## KFePtO4 (P2/m), temperature: 300
HSE06 results
remark: without scattering by spins
largest principal value of the lattice thermal conductivity tensor at room temperature (HSE06, phonon BTE): 15.70 W/m·K
mean phonon thermal conductivity κ_ph at room temperature for isotopically pure material (Boltzmann transport, HSE06): 8.85 W/m·K
BTE-calculated a-axis lattice thermal conductivity κ_L at room temperature at the HSE06 level: 8.45 W/m·K
lattice thermal conductivity κ_b at room temperature from HSE06 BTE calculations: 15.70 W/m·K
κ_L,c (300 K, BTE, HSE06): 2.58 W/m·K